Simulation summary

Compound; Space group; Functional; Cell volume per atom [Å³ per atom]
SnPbGe4Si10; Amm2; r2SCAN; 22.5
ZrSnPtS6; Cm; r²SCAN+rVV10; 21.5